* elementary step *PF3 → *PF2 + *F on tetragonal-phase MoSi2(110) with mixed Mo/Si termination: rev-vdW-DF2 P–F distance in the transition state, breaking bond 2.05 Å, magnitude of the imaginary frequency at the transition state in the rigid-slab approximation 195 cm^-1, net adsorbate charge at the transition state from Bader analysis -0.75 e, ΔZPE‡ (forward) -0.04 eV